Simulation summary

Formula & Space group & Theory & Calculated E_g^dir [eV] & Calculated band gap with SOC [eV] \\
\hline
Cs3Hg2F9 & P-3m1 & r2SCAN & 0.20 & 0.19 \\